| Crystal | System | Theory | Ionization potential [eV] |
|---|---|---|---|
| CaO | nanosheet | HSE06 hybrid DFT | 4.80 |